Simulation summary

PBEsol on HSE06 geometries gives Mg on Hf's site next to W on Hf's site in monoclinic HfO2 [P21/c] (charge -1, spin 1/2, about C1 symmetry, nucleus: W with 7 O at 1.86 to 2.22 Å, part of the defect and with the most spin) (remark: transition-metal guests' couplings missed their lab check; the orbital term is left out, and may be large; the isotropic part lacks core polarization) a ¹⁸³W anisotropic HFCC (A∥ − A_iso)/2 of -31.1 MHz.